Relaxed structures from a DFT study of Cu on In's site at the In core of the 30° Shockley partial in InP (F-43m)

They can include metastable forms and reference structures, such as a clean host or a free molecule. Learned potentials proposed many of the starting structures, and made any amorphous part.

The defect in the dipole's cell (CuIn287P288), relaxed in r2SCAN:
576
Lattice="22.3452 -20.4671 0.9988 21.172 20.4671 -0.9253 0 0 16.707" pbc="T T T"
P 13.006 9.789 -0.403
P 27.516 9.775 -0.256
In 15.433 10.635 -0.274
In 29.914 10.635 -0.341
P 15.461 13.197 -0.254
P 17.896 6.39 -0.223
P 25.148 6.373 -0.187
In 20.315 7.229 -0.187
In 27.555 7.219 -0.249
P 20.284 9.784 -0.207
In 22.698 10.629 -0.203
P 22.697 13.186 -0.169
In 17.884 14.049 -0.177
In 25.104 14.035 -0.203
P 22.819 2.967 -0.097
In 17.972 3.838 -0.149
In 25.227 3.816 -0.12
P 17.952 16.607 -0.086
P 25.128 16.591 -0.123
In 20.376 17.47 -0.066
In 15.863 0.442 0.038
In 22.961 0.414 0.042
P 13.524 -0.48 0.14
In 30.351 0.441 0.058
In 20.711 -2.981 0.176
In 13.55 -3.036 0.292
In 28.02 -2.971 0.258
P 30.531 -7.229 0.397
P 32.976 -3.735 0.388
In 11.178 -6.569 0.48
In 32.944 -6.306 0.491
P 11.227 -4.052 0.491
P 8.74 -7.289 0.617
In 6.345 -3.008 0.733
In 35.416 -2.869 0.813
P 6.389 -0.444 0.867
In 4.053 0.467 0.985
P 42.937 -0.438 1.093
P 35.465 -0.34 1.159
In 40.534 0.418 1.159
P 4.405 3.002 1.238
In 6.857 3.831 1.301
P 6.921 6.387 1.419
In 35.889 3.905 1.484
P 35.975 6.453 1.544
P 9.975 -0.638 1.628
In 9.36 7.205 1.618
Cu 33.558 0.701 1.687
P 11.894 2.921 1.718
P 33.582 2.933 1.705
In 31.162 7.275 1.708
P 31.136 9.824 1.732
In 11.795 10.673 1.666
In 14.305 3.826 1.847
P 14.246 6.383 1.766
P 28.769 6.393 1.835
P 16.653 9.789 1.824
In 26.313 10.626 1.839
In 28.826 3.833 1.884
P 21.527 6.378 1.909
In 16.67 7.231 1.855
In 23.939 7.223 1.899
P 23.905 9.78 1.883
In 19.073 10.635 1.88
P 19.09 13.193 1.911
P 26.305 13.182 1.871
In 21.504 14.045 1.929
P 19.187 2.977 1.96
P 26.433 2.965 1.972
In 21.601 3.822 1.978
P 21.562 16.603 2.016
In 23.973 17.468 1.992
P 24.203 -0.438 2.127
In 12.245 0.409 2.142
In 19.355 0.428 2.141
In 26.611 0.41 2.096
In 21.933 -16.619 2.238
P 16.953 -0.426 2.188
P 31.638 -0.325 2.164
P 19.529 -17.486 2.28
P 22.007 -14.06 2.328
In 24.422 -13.208 2.336
In 22.002 -6.388 2.34
P 21.94 -3.833 2.268
In 17.107 -2.979 2.3
In 24.355 -2.99 2.279
In 17.205 -13.187 2.384
P 17.207 -10.632 2.419
P 24.45 -10.647 2.37
In 19.615 -9.788 2.371
In 26.871 -9.799 2.418
P 19.59 -7.232 2.356
P 26.871 -7.238 2.39
In 14.755 -6.403 2.444
P 14.712 -3.846 2.407
P 29.275 -3.814 2.369
In 31.688 -2.858 2.41
In 29.295 -6.374 2.464
In 9.963 -3.103 2.473
P 31.728 -10.687 2.564
In 12.377 -9.819 2.56
P 12.359 -7.268 2.605
P 34.159 -7.22 2.602
In 7.534 -6.439 2.712
In 36.588 -6.383 2.816
P 7.559 -3.886 2.771
In 7.822 0.428 2.798
P 36.637 -3.822 2.891
In 39.077 -2.988 2.999
P 2.965 -0.439 3.093
In 0.574 0.434 3.147
P 39.247 -0.429 3.204
In 36.832 0.446 3.174
P 8.135 2.928 3.373
P 37.096 2.992 3.533
In 34.772 7.267 3.646
In 10.593 3.724 3.745
In 32.376 3.915 3.69
P 10.586 6.308 3.729
P 32.36 6.46 3.79
In 13.002 7.213 3.837
P 13.006 9.787 3.775
In 29.928 10.655 3.828
In 27.557 7.237 3.921
P 27.526 9.793 3.919
In 15.429 10.644 3.9
P 15.449 13.209 3.917
P 15.53 2.971 3.973
P 30.016 2.996 3.982
In 17.958 3.818 4.033
In 25.221 3.823 4.047
P 17.89 6.376 3.955
P 25.153 6.379 3.986
In 20.31 7.223 3.992
P 20.287 9.781 3.969
In 22.701 10.632 3.975
P 22.714 13.193 4.007
In 17.875 14.049 3.997
In 25.124 14.05 3.973
In 30.165 0.436 4.067
P 22.819 2.97 4.074
P 17.935 16.609 4.084
P 25.189 16.613 4.052
In 20.357 17.467 4.109
P 20.592 -0.436 4.215
P 27.785 -0.446 4.222
In 15.666 0.426 4.239
In 22.988 0.419 4.2
P 23.128 -17.475 4.324
In 25.548 -16.614 4.333
In 18.321 -16.621 4.371
P 25.627 -14.057 4.429
In 20.797 -13.205 4.42
P 23.214 -7.239 4.437
In 18.381 -6.394 4.447
P 18.323 -3.839 4.381
P 25.579 -3.841 4.388
In 20.726 -2.988 4.35
In 28.003 -2.994 4.422
P 13.225 -0.435 4.368
P 18.39 -14.059 4.461
In 28.052 -13.212 4.499
P 20.816 -10.645 4.458
P 28.09 -10.65 4.518
In 16.002 -9.8 4.518
In 23.231 -9.798 4.454
P 15.977 -7.247 4.515
In 25.635 -6.398 4.465
In 13.478 -2.986 4.473
P 13.601 -10.657 4.616
In 30.517 -9.801 4.632
P 30.529 -7.229 4.575
P 32.968 -3.756 4.557
In 11.115 -6.36 4.667
In 32.949 -6.334 4.667
P 11.059 -3.767 4.684
P 8.734 -7.259 4.792
In 6.433 -3.001 4.901
In 35.411 -2.991 4.987
P 6.734 -0.441 4.992
In 4.286 0.426 5.127
P 35.707 -0.435 5.346
P 42.842 -0.438 5.264
In 40.443 0.434 5.311
P 4.444 2.98 5.404
In 6.882 3.814 5.458
In 35.97 3.898 5.645
P 6.932 6.376 5.582
In 33.516 0.667 5.739
P 35.969 6.445 5.729
P 33.54 3.155 5.847
In 9.364 7.203 5.787
In 11.796 10.669 5.845
P 11.844 2.886 5.926
P 14.232 6.36 5.948
In 31.146 7.279 5.881
P 31.132 9.827 5.904
In 14.277 3.795 6.037
P 28.756 6.399 6.01
In 16.659 7.219 6.03
P 16.648 9.781 5.995
In 26.311 10.62 6.016
P 19.195 2.975 6.135
P 26.415 2.969 6.147
In 28.802 3.845 6.052
P 21.53 6.375 6.085
In 23.941 7.219 6.075
P 23.904 9.776 6.06
In 19.071 10.63 6.053
P 19.09 13.19 6.079
P 26.299 13.175 6.054
In 21.506 14.045 6.098
In 23.979 17.477 6.148
In 21.608 3.82 6.155
P 21.568 16.605 6.177
P 16.974 -0.436 6.285
P 24.163 -0.445 6.313
P 31.351 -0.443 6.25
In 19.371 0.425 6.277
In 26.556 0.417 6.283
In 21.917 -16.617 6.415
P 19.505 -17.48 6.454
P 21.997 -14.059 6.504
In 24.412 -13.202 6.514
P 24.444 -10.645 6.546
P 19.583 -7.237 6.541
In 21.996 -6.394 6.522
P 14.712 -3.857 6.533
P 21.931 -3.839 6.453
P 29.251 -3.828 6.549
In 17.105 -2.988 6.456
In 24.345 -2.996 6.459
In 17.204 -13.19 6.562
P 17.202 -10.636 6.605
In 19.611 -9.793 6.551
In 26.867 -9.803 6.598
P 26.863 -7.242 6.567
In 14.759 -6.412 6.601
In 29.288 -6.392 6.645
In 31.686 -2.982 6.608
In 12.107 0.402 6.564
P 31.729 -10.689 6.738
In 12.375 -9.826 6.696
P 12.361 -7.276 6.694
P 34.16 -7.225 6.785
In 7.528 -6.454 6.902
In 9.928 -3.103 6.914
In 36.589 -6.39 7.003
P 7.529 -3.906 6.992
P 36.631 -3.824 7.097
In 39.077 -2.998 7.18
P 2.987 -0.426 7.175
In 7.681 0.445 7.225
In 0.585 0.435 7.251
P 39.261 -0.439 7.405
In 36.876 0.459 7.521
P 8.091 2.964 7.576
P 9.933 -0.629 7.739
P 37.084 3.008 7.738
In 34.764 7.284 7.835
In 10.562 3.743 7.941
P 10.576 6.321 7.908
In 32.336 3.927 7.982
P 32.351 6.47 7.961
In 12.998 7.215 8.014
P 13.006 9.787 7.953
In 29.913 10.633 8.006
P 15.56 2.975 8.147
P 17.898 6.388 8.13
In 27.55 7.221 8.11
P 20.285 9.783 8.145
P 27.515 9.776 8.1
In 15.433 10.637 8.075
P 15.461 13.2 8.092
P 29.984 3 8.15
In 17.975 3.836 8.206
In 25.221 3.816 8.238
P 25.146 6.371 8.168
In 20.317 7.227 8.168
In 22.699 10.628 8.152
P 22.697 13.185 8.184
In 17.887 14.045 8.17
In 25.104 14.034 8.151
P 25.127 16.59 8.23
In 30.125 0.457 8.31
P 22.816 2.965 8.258
P 17.956 16.604 8.254
In 20.38 17.471 8.281
P 20.546 -0.432 8.402
P 27.754 -0.448 8.38
In 15.866 0.441 8.393
In 22.954 0.412 8.392
P 23.132 -17.478 8.486
In 25.556 -16.618 8.49
In 20.707 -2.985 8.529
P 13.526 -0.48 8.495
In 18.321 -16.619 8.558
P 18.387 -14.059 8.641
P 25.629 -14.061 8.594
In 20.796 -13.208 8.6
P 20.816 -10.649 8.635
In 23.23 -9.801 8.634
P 23.214 -7.244 8.614
In 18.366 -6.389 8.627
In 25.632 -6.401 8.644
P 18.299 -3.832 8.56
P 25.573 -3.845 8.564
In 13.551 -3.036 8.646
In 27.993 -2.994 8.61
In 28.058 -13.227 8.666
P 28.09 -10.662 8.692
In 15.986 -9.794 8.699
P 15.957 -7.237 8.696
P 13.575 -10.627 8.794
In 30.517 -9.81 8.809
P 30.527 -7.237 8.754
In 11.178 -6.569 8.834
P 11.228 -4.053 8.845
P 32.976 -3.759 8.755
In 32.949 -6.34 8.851
P 8.74 -7.29 8.969
In 6.345 -3.009 9.086
In 35.418 -2.926 9.189
P 6.388 -0.445 9.218
In 4.051 0.466 9.333
P 42.932 -0.436 9.426
In 40.532 0.427 9.479
P 35.591 -0.383 9.571
P 4.404 3 9.59
In 6.857 3.83 9.654
P 6.921 6.386 9.773
In 35.918 3.889 9.859
P 35.969 6.439 9.904
P 9.974 -0.638 9.983
P 33.516 3.122 10.045
In 9.359 7.202 9.972
In 11.796 10.667 10.024
P 11.894 2.92 10.072
P 14.246 6.382 10.121
In 31.146 7.287 10.067
P 31.133 9.832 10.084
In 14.305 3.825 10.201
P 28.764 6.385 10.193
In 16.67 7.23 10.207
P 16.653 9.789 10.174
P 23.905 9.778 10.239
In 19.073 10.635 10.232
In 26.314 10.624 10.197
P 26.305 13.181 10.226
P 19.191 2.975 10.316
P 26.43 2.965 10.333
In 21.606 3.82 10.339
In 28.826 3.826 10.277
P 21.529 6.376 10.265
In 23.942 7.22 10.259
P 19.088 13.193 10.263
In 21.503 14.046 10.281
In 23.972 17.468 10.344
P 31.26 -0.457 10.391
P 21.56 16.605 10.367
P 16.958 -0.426 10.544
P 24.177 -0.445 10.487
In 12.245 0.409 10.496
In 19.363 0.426 10.5
In 26.574 0.412 10.473
P 19.518 -17.483 10.628
In 21.928 -16.622 10.587
P 21.931 -3.839 10.623
In 24.345 -2.997 10.637
P 22.001 -14.064 10.679
In 17.2 -13.193 10.742
In 24.418 -13.214 10.689
P 24.443 -10.655 10.724
In 19.61 -9.794 10.725
P 26.855 -7.253 10.744
P 19.584 -7.238 10.711
In 21.996 -6.394 10.695
P 29.231 -3.846 10.728
In 17.108 -2.98 10.655
In 33.507 0.66 10.719
P 17.202 -10.638 10.774
In 26.864 -9.812 10.772
In 14.755 -6.404 10.799
In 29.278 -6.404 10.824
P 14.713 -3.847 10.761
In 9.962 -3.104 10.827
In 31.649 -2.96 10.776
P 31.727 -10.69 10.919
In 12.378 -9.82 10.917
P 12.359 -7.269 10.959
P 34.163 -7.226 10.965
In 7.534 -6.442 11.066
P 7.559 -3.889 11.125
In 36.596 -6.398 11.173
In 7.818 0.427 11.151
P 36.655 -3.838 11.256
In 39.101 -3.007 11.353
P 2.961 -0.438 11.44
In 0.569 0.435 11.489
P 39.358 -0.457 11.557
In 36.968 0.38 11.651
P 8.134 2.926 11.727
P 37.095 2.961 11.904
In 34.778 7.267 12.016
In 10.592 3.723 12.098
P 10.584 6.306 12.083
P 13.006 9.784 12.132
In 32.389 3.98 12.18
P 32.35 6.51 12.153
In 13.001 7.212 12.191
In 29.929 10.651 12.189
P 15.53 2.97 12.327
P 30.045 2.963 12.343
P 17.889 6.376 12.308
P 25.158 6.375 12.345
In 20.31 7.224 12.346
In 27.564 7.23 12.289
P 20.285 9.783 12.323
P 27.527 9.787 12.276
In 15.43 10.638 12.254
In 22.7 10.634 12.329
P 15.453 13.2 12.274
In 25.122 14.051 12.327
P 22.828 2.969 12.436
In 17.958 3.819 12.387
In 25.234 3.817 12.422
P 22.712 13.195 12.36
In 17.877 14.043 12.354
P 17.941 16.6 12.448
P 25.185 16.614 12.406
In 30.141 0.386 12.54
In 20.359 17.465 12.465
P 27.75 -0.454 12.59
P 20.602 -0.434 12.578
In 15.667 0.425 12.593
In 23.002 0.418 12.579
P 23.124 -17.475 12.673
In 18.313 -16.628 12.731
In 25.546 -16.615 12.684
P 18.324 -3.838 12.736
P 25.569 -3.848 12.743
In 20.728 -2.987 12.708
P 13.226 -0.435 12.722
P 18.388 -14.064 12.816
P 25.627 -14.058 12.782
In 20.796 -13.209 12.775
P 20.813 -10.649 12.812
In 23.228 -9.801 12.809
P 23.21 -7.243 12.791
In 18.382 -6.393 12.803
In 25.63 -6.403 12.822
In 13.478 -2.987 12.827
In 27.99 -2.999 12.795
In 28.052 -13.212 12.853
P 28.091 -10.65 12.872
In 16.004 -9.798 12.875
P 15.979 -7.246 12.869
P 30.534 -7.227 12.93
P 32.989 -3.733 12.912
P 13.605 -10.656 12.971
In 30.519 -9.799 12.987
In 11.115 -6.36 13.02
In 32.953 -6.315 13.023
P 11.059 -3.767 13.038
P 8.735 -7.261 13.147
In 6.43 -3.002 13.254
P 6.728 -0.441 13.345
In 35.459 -2.968 13.361
In 4.279 0.426 13.48
In 33.612 0.648 13.528
P 42.875 -0.443 13.624
In 40.486 0.431 13.695
P 35.867 -0.473 13.794
P 4.44 2.98 13.756
In 6.88 3.814 13.812
P 6.932 6.377 13.936
In 35.959 3.885 14.026
P 35.982 6.44 14.087
In 9.363 7.204 14.141
P 33.572 3.104 14.237
In 11.793 10.676 14.198
P 11.842 2.886 14.279
P 14.231 6.359 14.302
In 31.152 7.28 14.27
P 31.134 9.828 14.268
In 14.276 3.795 14.389
In 28.848 3.815 14.428
P 21.53 6.377 14.439
P 28.768 6.379 14.37
In 16.658 7.219 14.383
In 23.942 7.22 14.429
P 16.648 9.78 14.351
P 23.903 9.777 14.413
In 19.069 10.63 14.408
In 26.311 10.62 14.37
P 19.089 13.189 14.439
P 26.298 13.175 14.407
P 19.195 2.977 14.488
P 26.445 2.965 14.513
In 21.608 3.822 14.51
In 21.504 14.046 14.454
P 21.566 16.605 14.536
In 23.977 17.478 14.504
P 16.976 -0.435 14.64
P 31.499 -0.372 14.611
In 19.372 0.427 14.633
P 24.201 -0.437 14.69
In 26.611 0.412 14.696
P 19.51 -17.478 14.809
In 21.918 -16.616 14.768
P 21.937 -3.834 14.81
In 17.106 -2.987 14.81
In 24.352 -2.99 14.821
P 22.001 -14.058 14.857
In 17.208 -13.188 14.92
In 24.414 -13.2 14.867
P 24.448 -10.642 14.9
In 19.615 -9.789 14.907
P 19.588 -7.233 14.896
P 26.87 -7.236 14.92
In 22.001 -6.39 14.878
P 14.713 -3.855 14.887
P 29.27 -3.814 14.899
In 12.105 0.402 14.917
P 17.207 -10.633 14.959
In 26.87 -9.796 14.952
P 12.361 -7.274 15.047
In 14.76 -6.411 14.955
In 29.294 -6.375 14.997
In 31.697 -2.904 14.951
P 31.729 -10.688 15.093
In 12.376 -9.823 15.05
P 34.158 -7.218 15.14
In 7.528 -6.455 15.256
P 7.527 -3.906 15.345
In 9.926 -3.103 15.267
In 36.592 -6.399 15.363
P 36.645 -3.848 15.464
In 39.079 -2.993 15.541
P 2.99 -0.426 15.536
In 0.59 0.435 15.621
In 7.677 0.445 15.578
P 39.316 -0.443 15.783
In 36.921 0.436 15.949
P 8.089 2.963 15.929
P 9.931 -0.629 16.091
P 37.108 3.003 16.105
In 34.766 7.29 16.184
In 10.56 3.743 16.294
P 10.575 6.321 16.261
P 32.371 6.437 16.327
In 32.425 3.874 16.389
In 12.997 7.217 16.367
P 15.558 2.976 16.5
P 30.043 2.984 16.522
P 23.133 -17.476 16.842
In 25.556 -16.616 16.844
P 20.551 -0.429 16.757
P 27.904 -0.419 16.766
In 18.326 -16.617 16.919
P 25.631 -14.059 16.948
P 18.302 -3.829 16.914
P 25.597 -3.829 16.918
P 18.399 -14.055 16.996
In 20.803 -13.202 16.955
In 28.059 -13.222 17.02
P 28.092 -10.657 17.046
P 20.824 -10.642 16.989
In 23.237 -9.793 16.988
P 15.96 -7.233 17.05
P 23.225 -7.235 16.968
In 18.369 -6.386 16.98
In 25.645 -6.387 16.997
P 13.578 -10.621 17.146
In 15.989 -9.79 17.051
In 30.518 -9.801 17.162
